Relaxed structures from a DFT study of a C dangling bond (backed by three Si, a C adatom on the hollow site) near the interface of SiO2 on the polar faces of 4H-SiC (model 3)

They can include metastable forms and reference structures, such as a clean host or a free molecule. Learned potentials proposed many of the starting structures, and made any amorphous part.

A reaction's end (C91H8O62Si119), relaxed in HSE06:
280
Lattice="11.0972 0 0 -0.4268 11.089 0 -0.2774 0.1456 26.3739" pbc="T T T"
C 4.112 4.495 0.61
C 3.269 7.485 0.593
C 8.028 0.79 0.68
C 5.023 1.526 0.709
C 10.124 3.014 0.738
C 7.128 3.765 0.684
C 5.503 9.646 0.687
C 0.033 0.055 0.756
C 1.951 2.183 0.755
C 1.148 5.221 0.753
C 9.29 5.969 0.798
C 6.306 6.71 0.769
C 0.328 8.173 0.799
C 8.507 8.98 0.82
C 2.406 10.413 0.838
Si 3.707 2.752 1.243
Si 9.767 1.265 1.283
Si 6.732 2.028 1.316
Si 0.721 3.498 1.346
Si 8.842 4.244 1.327
Si 5.84 4.982 1.308
Si 2.86 5.741 1.271
Si 5.005 7.941 1.307
Si 4.182 10.885 1.288
Si -0.111 6.457 1.374
Si 8.023 7.205 1.354
Si 2.025 8.659 1.378
Si 10.224 9.447 1.413
Si 7.171 10.183 1.373
Si 1.62 0.545 1.628
C 9.725 1.276 3.205
C 6.723 2.022 3.204
C 3.717 2.761 3.169
C 0.742 3.499 3.236
C 8.849 4.237 3.22
C 5.853 4.98 3.198
C 2.88 5.73 3.182
C 8.011 7.216 3.237
C 5.004 7.941 3.203
C 7.162 10.162 3.244
C 4.164 10.888 3.202
C -0.102 6.459 3.256
C 2.036 8.666 3.264
C 10.173 9.426 3.288
C 1.61 0.543 3.417
Si 6.297 0.298 3.849
Si 8.435 2.509 3.839
Si 5.432 3.256 3.821
Si 2.454 4.002 3.831
Si 7.571 5.475 3.839
Si 4.579 6.215 3.834
Si 3.341 1.048 3.888
Si 0.307 1.793 3.909
Si 10.56 4.736 3.863
Si 1.606 6.944 3.872
Si 9.721 7.696 3.881
Si 6.718 8.432 3.851
Si 3.739 9.169 3.863
Si 0.764 9.885 3.946
Si 8.875 10.652 3.874
C 6.298 0.294 5.741
C 8.434 2.511 5.736
C 5.439 3.256 5.72
C 2.46 4 5.733
C 7.574 5.474 5.735
C 4.584 6.216 5.73
C 6.718 8.427 5.743
C 3.328 1.045 5.772
C 0.318 1.787 5.787
C 10.568 4.739 5.755
C 1.609 6.95 5.764
C 9.717 7.694 5.769
C 3.738 9.173 5.757
C 0.759 9.899 5.817
C 8.867 10.647 5.764
Si 6.721 2.022 6.35
Si 5.863 4.983 6.35
Si 1.61 0.552 6.401
Si 9.71 1.284 6.382
Si 3.74 2.774 6.369
Si 0.755 3.514 6.383
Si 8.86 4.242 6.357
Si 2.885 5.72 6.375
Si -0.098 6.464 6.387
Si 8.005 7.199 6.366
Si 5.012 7.935 6.37
Si 2.039 8.668 6.408
Si 10.142 9.414 6.408
Si 7.154 10.149 6.368
Si 4.17 10.894 6.382
C 6.719 2.019 8.232
C 3.732 2.772 8.25
C 8.868 4.247 8.238
C 5.861 4.984 8.236
C 8.012 7.202 8.249
C 1.606 0.552 8.292
C 9.715 1.279 8.256
C 0.759 3.513 8.271
C 2.882 5.723 8.264
C -0.092 6.474 8.276
C 5.008 7.932 8.258
C 2.035 8.673 8.295
C 10.145 9.418 8.295
C 7.155 10.141 8.254
C 4.162 10.891 8.263
Si 7.154 3.753 8.84
Si 10.99 0.055 8.92
Si 8.006 0.783 8.858
Si 5.003 1.536 8.871
Si 2.038 2.281 8.911
Si 10.144 3.004 8.871
Si 4.152 4.489 8.887
Si 1.179 5.239 8.909
Si 9.298 5.977 8.878
Si 6.306 6.71 8.866
Si 3.305 7.437 8.92
Si 0.329 8.195 8.94
Si 8.443 8.917 8.911
Si 5.444 9.656 8.88
Si 2.457 10.4 8.912
C 8.001 0.771 10.729
C 7.159 3.755 10.706
C 6.316 6.715 10.743
C -0.112 0.062 10.825
C 4.992 1.535 10.755
C 2.038 2.287 10.815
C 10.144 2.993 10.75
C 4.142 4.489 10.78
C 1.173 5.242 10.805
C 9.316 5.984 10.762
C 3.296 7.432 10.828
C 8.457 8.91 10.819
C 5.442 9.651 10.762
C 2.455 10.404 10.805
C 0.337 8.21 10.857
Si 6.72 2.02 11.291
Si 8.879 4.248 11.318
Si 5.87 4.987 11.314
Si 1.606 0.557 11.425
Si 9.672 1.287 11.404
Si 0.735 3.517 11.402
Si 8.024 7.169 11.414
Si 5.021 7.921 11.383
Si 7.154 10.14 11.375
Si 4.17 10.89 11.386
Si 3.749 2.777 11.451
Si 2.867 5.703 11.472
Si -0.087 6.481 11.456
Si 2.05 8.696 11.489
Si 10.151 9.438 11.502
C 6.711 1.978 13.104
C 8.928 4.269 13.144
C 5.836 5.009 13.132
C 7.143 10.112 13.246
C 1.607 0.586 13.306
C 9.64 1.277 13.323
C 0.708 3.522 13.278
C 8.038 7.15 13.333
C 5.025 7.894 13.253
C 4.184 10.882 13.268
C 3.756 2.775 13.425
C 2.853 5.682 13.428
C -0.058 6.5 13.37
C 2.082 8.725 13.427
C 10.162 9.465 13.461
Si 6.319 0.318 13.768
Si 0.254 1.796 13.823
Si 8.355 2.59 13.838
Si 6.736 8.369 13.825
Si 3.35 1.015 13.905
Si 5.55 3.278 13.871
H 7.156 3.751 13.914
Si 10.531 4.776 13.884
Si 7.56 5.372 13.858
Si 4.615 6.159 13.857
Si 2.373 3.921 14.031
Si 1.645 7.003 14.036
Si 9.726 7.698 13.997
Si 3.856 9.165 13.961
Si 8.783 10.652 13.982
Si 0.809 9.997 14.058
C 7.159 3.736 15.002
O 6.438 0.514 15.382
O 0.083 1.874 15.431
O 6.715 8.249 15.446
O 3.412 0.85 15.527
O 10.253 4.868 15.512
O 4.821 5.97 15.464
H 9.691 7.663 15.478
O 4.24 9.137 15.589
O 8.463 10.684 15.611
O 2.041 3.637 15.659
O 1.751 7.19 15.674
O 1.01 10.254 15.701
Si 7.116 11.093 16.442
Si 0.998 2.654 16.503
Si 5.566 8.735 16.48
Si 2.39 0.178 16.584
Si 10.52 4.896 17.103
Si 4.719 6.046 17.063
Si 1.866 6.76 17.233
O 1.69 1.455 17.317
O 6.325 9.93 17.268
O 7.917 1.186 17.451
O -0.016 3.428 17.494
O 0.613 5.854 17.531
O 3.187 5.895 17.495
O 5.239 7.525 17.495
O 5.51 4.85 17.771
O 2.714 10.549 17.805
O 9.336 5.519 18.02
O 1.824 7.868 18.41
Si 7.615 1.662 18.941
O 7.055 3.172 19.001
Si 5.746 4.098 19.176
Si 9.631 6.291 19.442
O 10.518 7.665 19.429
Si 2.588 10.545 19.419
O 4.486 3.177 19.614
O 6.54 0.682 19.671
Si 0.92 8.232 19.717
O 9.008 1.583 19.764
O 1.168 9.842 19.835
O 3.839 9.629 19.909
O 8.182 6.711 19.997
O 3.074 0.952 20.053
O 6.005 5.222 20.306
O 10.408 5.196 20.364
O 5.876 7.87 20.51
Si 3.862 2.192 20.746
Si 6.78 6.558 20.769
Si 4.782 8.944 21.03
O 1.372 7.637 21.165
Si 6.289 0.607 21.279
Si 9.066 1.673 21.369
O 5.038 1.548 21.655
O 2.943 3.068 21.74
O 5.593 10.168 21.734
O 9.451 3.165 21.797
Si 10.363 4.488 21.812
O 10.123 0.638 22.006
O 7.612 1.241 21.963
O 3.817 8.151 22.044
O 2.805 5.714 22.093
O 7.118 6.371 22.346
Si 2.479 7.29 22.295
O 0.71 4.152 22.422
Si 2.309 4.265 22.612
O 9.636 5.519 22.799
O 8.761 9.627 23.277
Si 8.247 5.984 23.423
Si 9.501 11.056 23.454
O 2.031 7.603 23.859
O -0.129 11.044 24.127
O 2.707 4.194 24.197
O 8.66 7.267 24.293
Si 8.068 8.733 24.433
O 9.018 0.818 24.471
O 7.737 4.921 24.499
O 6.463 8.63 24.539
O 5.266 4.112 24.625
O 7.148 2.433 24.677
O 3.97 9.105 24.699
O 5.951 11.109 24.686
O 4.078 6.399 24.771
Si 3.909 4.817 25.113
Si 3.174 7.728 25.055
Si 7.588 0.993 25.201
Si 6.748 3.876 25.205
Si 5.389 9.675 25.206
Si 0.819 0.401 25.577
O 1.36 1.971 25.729
O 8.553 9.406 25.811
O 1.74 10.559 25.806
H 4.753 1.655 25.985
H 9.881 3.183 26.015
H 0.816 5.358 26.029
H 6.048 6.858 26.048
H 9.042 6.134 26.083
H 0.049 8.331 26.077
